| Compound | System | Method | Remark | Result |
|---|---|---|---|---|
| 2×1-reconstructed clean Si(001) | reaction H2O(g) → OH* + H* (dissociative adsorption; OH goes to the Si atom and H to the Ge atom) at the two atoms of one dimer (bare Si and bare Ge), 2.36 nm² cell | transition-state theory on r2SCAN+rVV10 | this method missed its lab check on barriers | common logarithm of the rate constant in s⁻¹ for the adsorbed reactant to cross the barrier at 1000 °C 11.0 |
| otherwise H-passivated Si(001)-2×1 surface with rebonded SB steps | reaction SiH4(g) → SiH3* + H* (dissociative adsorption) at the two atoms of the upper terrace's last dimer (bare Si and bare Si), 4.73 nm² cell | transition-state theory on HSE06-D3(BJ)//r2SCAN+rVV10 with a ωB97M-V cluster correction | r2SCAN+rVV10 missed its lab check on barriers | common logarithm of the rate constant in s⁻¹ for the adsorbed reactant to cross the barrier at 800 °C 9.4 |
| β-Si₃N₄(0001) with 6.0 × 10¹⁴ NH₂/cm² and 6.0 × 10¹⁴ NH/cm² | etch step (*N)2(*NH)Si(CH3) + HF(g) + H2O(g) → (*N)2(*NH)SiF + CH4(g) + H2O(g) (HF replacing CH3, with H2O as the proton's relay), 1.50 nm² cell | transition-state theory on rev-vdW-DF2//r2SCAN+rVV10 | r2SCAN+rVV10 missed its lab check on barriers | log10 of the rate constant in s⁻¹ for passage from the adsorbed state through the TS at 25 °C -17.0; log10 of the rate constant in s⁻¹ for passage from the adsorbed state through the TS at 250 °C -4.4; log10 of the rate constant in s⁻¹ for passage from the adsorbed state through the TS at 600 °C 2.3 |
| 2×1-reconstructed clean Ge(001) | reaction In (second layer) + Ge (top layer) → In (top layer) + Ge (second layer) (direct exchange between the top two layers; the two bonded atoms swap places directly, with no adatom or vacancy to help), 2.56 nm² cell | transition-state theory on rev-vdW-DF2//r2SCAN+rVV10 | not checked against measurements | log10 of the rate constant in s⁻¹ from an intermediate at 300 °C 9.1; log10 of the rate constant in s⁻¹ from an intermediate at 400 °C 9.7; log10 of the rate constant in s⁻¹ from an intermediate at 500 °C 10.2 |
| F-terminated α-cristobalite SiO₂(101) (4.9 F nm⁻²) | etch step (*O)SiF3 + HF(g) + HF(g) → *OH + HF(g) + SiF4(g) (HF breaking the last Si-O back bond, with a second HF as the proton's relay; once the site has reacted with 2 HF), 1.63 nm² cell | transition-state theory on rev-vdW-DF2//r2SCAN+rVV10 | r2SCAN+rVV10 missed its lab check on barriers; a lower adsorbed state, with the proton already passed, may exist | log10 of the rate constant in s⁻¹ for passage from the adsorbed state through the TS at 25 °C -8.1; log10 of the rate constant in s⁻¹ for passage from the adsorbed state through the TS at 250 °C 0.4; log10 of the rate constant in s⁻¹ for passage from the adsorbed state through the TS at 600 °C 4.9 |
| clean InN(10-10) | reaction B(C2H5)3(g) → B(C2H5)2* + C2H5* (dissociative adsorption; B(C2H5)2 goes to the N atom and C2H5 to the In atom) at two bonded surface atoms (bare In and bare N), 1.61 nm² cell | transition-state theory on HSE06-D3(BJ)//r2SCAN+rVV10 | r2SCAN+rVV10 missed its lab check on barriers | common logarithm of the rate constant in s⁻¹ for the adsorbed reactant to cross the barrier at 400 °C 10.5; common logarithm of the rate constant in s⁻¹ for the adsorbed reactant to cross the barrier at 550 °C 10.9; common logarithm of the rate constant in s⁻¹ for the adsorbed reactant to cross the barrier at 700 °C 11.2 |
| Cl-terminated Ge(100)-(2×1), one Cl per dimer atom | etch step (*Ge)GeCl3 + *Ge-Cl → *Ge-*Ge + GeCl4(g), where the two that stay were already bonded before the step (GeCl4 leaving, with a neighbour's Cl; once the site has reacted with 2 HCl), 1.28 nm² cell | transition-state theory on HSE06-D3(BJ)//r2SCAN+rVV10 | r2SCAN+rVV10 missed its lab check on barriers; includes the strain of a crowded layer | log10 of the barrier-crossing rate constant in s⁻¹ at 25 °C -10.7; log10 of the barrier-crossing rate constant in s⁻¹ at 250 °C -0.3; log10 of the barrier-crossing rate constant in s⁻¹ at 600 °C 5.3 |
| bare (10-10) surface of wurtzite ZnO | ligand transfer O* + COF2 → O-COF* + F*, which hands F to a top Zn atom (originally bonded to 3 O), 1.34 nm² cell | transition-state theory on r2SCAN+rVV10 | not checked against measurements | lg(k/s⁻¹) at 150 °C, reactant already adsorbed 10.9; lg(k/s⁻¹) at 250 °C, reactant already adsorbed 11.2; lg(k/s⁻¹) at 350 °C, reactant already adsorbed 11.5 |
| otherwise H-covered Ge(001)-2×1 | reaction Cl* + H* → HCl(g) (recombinative desorption) at the two atoms of one dimer (Ge-Cl and Sn-H), 2.56 nm² cell | transition-state theory on rev-vdW-DF2//r2SCAN+rVV10 | r2SCAN+rVV10 missed its lab check on barriers; the products lie above the transition state | log₁₀ of the first-order rate constant for barrier crossing at 300 °C, in s⁻¹ 2.3; log₁₀ of the first-order rate constant for barrier crossing at 400 °C, in s⁻¹ 3.9; log₁₀ of the first-order rate constant for barrier crossing at 500 °C, in s⁻¹ 5.1 |
| hydroxylated β-Ga₂O₃(010) with a terminal-OH coverage of 5.8 per nm² and a bridging-OH coverage of 5.8 per nm² | reaction O-H* + O-GaEt2* → (O)2GaEt* + C2H6 (later ligand exchange; following O-H* + GaEt3 → O-GaEt2* + C2H6; the grafted Ga is bonded to one O and one OH of the surface), 1.37 nm² cell | transition-state theory on r2SCAN+rVV10 | this method missed its lab check on barriers | log₁₀ of the first-order rate constant for barrier crossing at 100 °C, in s⁻¹ 5.7; log₁₀ of the first-order rate constant for barrier crossing at 200 °C, in s⁻¹ 7.3; log₁₀ of the first-order rate constant for barrier crossing at 300 °C, in s⁻¹ 8.3; log₁₀ of the first-order rate constant for barrier crossing at 400 °C, in s⁻¹ 9.1 |
| clean AlAs(110) | reaction Zn (adatom) + Al (top layer) → Zn (top layer) + Al (adatom) (an adatom's exchange into the top layer), 1.36 nm² cell | transition-state theory on r2SCAN+rVV10 | not checked against measurements | log₁₀ of the first-order rate constant for barrier crossing at 400 °C, in s⁻¹ 1.0; log₁₀ of the first-order rate constant for barrier crossing at 550 °C, in s⁻¹ 3.1; log₁₀ of the first-order rate constant for barrier crossing at 700 °C, in s⁻¹ 4.6 |
| hydroxyl-covered α-Al₂O₃(0001) surface bearing 15.3 bridging OH groups nm⁻² | reaction O-AlMe2* + H2O → O-AlMe(OH)* + CH4 (co-reactant's ligand exchange; following O-H* + AlMe3 → O-AlMe2* + CH4; the grafted Al is bonded to one O and one OH of the surface), 1.37 nm² cell | transition-state theory on rev-vdW-DF2//r2SCAN+rVV10 | r2SCAN+rVV10 missed its lab check on barriers | common logarithm of the rate constant in s⁻¹ for the adsorbed reactant to cross the barrier at 300 °C 7.3; common logarithm of the rate constant in s⁻¹ for the adsorbed reactant to cross the barrier at 400 °C 7.9 |
| hydroxylated (001) surface of anatase TiO₂, bearing 4.7 terminal OH groups per square nanometre | reaction O-H* + InMe3 → O-InMe2* + CH4 (first ligand exchange), 1.28 nm² cell | transition-state theory on rev-vdW-DF2//r2SCAN+rVV10 | r2SCAN+rVV10 missed its lab check on barriers | common logarithm of the rate constant in s⁻¹ for the adsorbed reactant to cross the barrier at 400 °C 11.4 |
| hydroxylated monoclinic HfO2(001), with 7.6 bridging OH per nm² | reaction O-H* + ZnEt2 → O-ZnEt* + C2H6 (first ligand exchange), 1.06 nm² cell | transition-state theory on r2SCAN+rVV10 | this method missed its lab check on barriers | common logarithm of the rate constant in s⁻¹ for the adsorbed reactant to cross the barrier at 100 °C 6.5; common logarithm of the rate constant in s⁻¹ for the adsorbed reactant to cross the barrier at 200 °C 7.8; common logarithm of the rate constant in s⁻¹ for the adsorbed reactant to cross the barrier at 300 °C 8.6; common logarithm of the rate constant in s⁻¹ for the adsorbed reactant to cross the barrier at 400 °C 9.2 |
| clean GaN(11-20) | reaction Sc (adatom) + Ga (top layer) → Sc (top layer) + Ga (adatom) (an adatom's exchange into the top layer), 1.14 nm² cell | transition-state theory on HSE06-D3(BJ)//r2SCAN+rVV10 | not checked against measurements | log10 of the rate constant in s⁻¹ from an intermediate at 700 °C 11.7; log10 of the rate constant in s⁻¹ from an intermediate at 900 °C 11.8; log10 of the rate constant in s⁻¹ from an intermediate at 1100 °C 11.9 |
| hydroxylated bixbyite In₂O₃(111) with 3.4×10¹⁴ cm⁻² bridging OH groups | reaction O-H* + MoO2Cl2 → O-MoO2Cl* + HCl (first ligand exchange), 1.78 nm² cell | transition-state theory on HSE06-D3(BJ)//r2SCAN+rVV10 | r2SCAN+rVV10 missed its lab check on barriers; a more strongly bound state lies off this path; the products lie above the transition state | common logarithm of the rate constant in s⁻¹ for the adsorbed reactant to cross the barrier at 100 °C 5.0; common logarithm of the rate constant in s⁻¹ for the adsorbed reactant to cross the barrier at 200 °C 6.7; common logarithm of the rate constant in s⁻¹ for the adsorbed reactant to cross the barrier at 300 °C 7.8; common logarithm of the rate constant in s⁻¹ for the adsorbed reactant to cross the barrier at 400 °C 8.5 |
| clean iridium (111) surface | reaction NMe2* → NMe* + CH3* (ligand's decomposition on a metal; following HNMe2 → NMe2* + H), 1.02 nm² cell | transition-state theory on r2SCAN+rVV10 | - | log₁₀ of the first-order rate constant for barrier crossing at 100 °C, in s⁻¹ -7.9; log₁₀ of the first-order rate constant for barrier crossing at 200 °C, in s⁻¹ -3.4; log₁₀ of the first-order rate constant for barrier crossing at 300 °C, in s⁻¹ -0.4; log₁₀ of the first-order rate constant for barrier crossing at 400 °C, in s⁻¹ 1.7 |
| clean cobalt (0001) surface | reaction MoCl3* → MoCl2* + Cl* (further dissociation; following MoCl5 → MoCl4* + Cl* and then MoCl4* → MoCl3* + Cl*; the grafted Mo is bonded to five Co of the surface), 0.84 nm² cell | transition-state theory on rev-vdW-DF2//r2SCAN+rVV10 | not checked against measurements; the reference surface isn't in its lowest form | log10 k (s⁻¹) for barrier crossing from the initial state of the path, 100 °C 10.7; log10 k (s⁻¹) for barrier crossing from the initial state of the path, 200 °C 11.1; log10 k (s⁻¹) for barrier crossing from the initial state of the path, 300 °C 11.4; log10 k (s⁻¹) for barrier crossing from the initial state of the path, 400 °C 11.6 |
| 2×1-reconstructed clean Si(001) | reaction AsH3(g) → AsH2* + H* (dissociative adsorption; AsH2 goes to the Si atom and H to the P atom) at the two atoms of one dimer (bare Si and bare P), 2.36 nm² cell | transition-state theory on rev-vdW-DF2//r2SCAN+rVV10 | r2SCAN+rVV10 missed its lab check on barriers; the adsorbed state is at another site | common logarithm of the rate constant in s⁻¹ for the adsorbed reactant to cross the barrier at 400 °C 7.2; common logarithm of the rate constant in s⁻¹ for the adsorbed reactant to cross the barrier at 600 °C 8.6; common logarithm of the rate constant in s⁻¹ for the adsorbed reactant to cross the barrier at 800 °C 9.4; common logarithm of the rate constant in s⁻¹ for the adsorbed reactant to cross the barrier at 1000 °C 10.0 |
| clean Si(001)-(2×1) with one Sb atom in the nearest equivalent top-layer site not bonded to the reaction site | reaction GeH4(g) → GeH3* + H* (dissociative adsorption) at the two atoms of one dimer (bare Si and bare Si), 2.36 nm² cell | transition-state theory on r2SCAN+rVV10 | this method missed its lab check on barriers | common logarithm of the rate constant in s⁻¹ for the adsorbed reactant to cross the barrier at 800 °C 10.7; common logarithm of the rate constant in s⁻¹ for the adsorbed reactant to cross the barrier at 1000 °C 10.9 |
| uncovered InP(110) surface | reaction MoO2Cl2 → MoO2Cl* + Cl* (dissociative adsorption), 1.47 nm² cell | transition-state theory on RPBE//r2SCAN+rVV10 | r2SCAN+rVV10 missed its lab check on barriers | common logarithm of the rate constant in s⁻¹ for the adsorbed reactant to cross the barrier at 100 °C 11.9; common logarithm of the rate constant in s⁻¹ for the adsorbed reactant to cross the barrier at 200 °C 12.0; common logarithm of the rate constant in s⁻¹ for the adsorbed reactant to cross the barrier at 300 °C 12.1; common logarithm of the rate constant in s⁻¹ for the adsorbed reactant to cross the barrier at 400 °C 12.1 |